DFT results

A boron-site vacancy (V_B) in h-boron nitride [P63/mmc, #194] (at the measured lattice, charge -1, spin 1, about D3h symmetry, nucleus: B with 3 N at 1.40 to 1.47 Å, 1.4 Å from the atom with the most spin, mean of 6 alike) was studied in r²SCAN on HSE06 geometries, where its quadrupole coupling eQVzz/h of ¹¹B equals 3.55 MHz and its net spin on the atom (in its Voronoi cell) equals 0.003 electrons.